Task: estimate the r²SCAN result for NbV3S10 (Pm) (remark: doubtful: it includes the strain energy of another functional's geometry).
Answer: mixing enthalpy with respect to P21/m V2S5 and P21/m Nb2S5 10.48 meV atom⁻¹